Task: estimate the BLYP result for Lu (space group P63/mmc) (remark: without LO-TO splitting).
Answer: highest Γ-point phonon frequency 111 cm^-1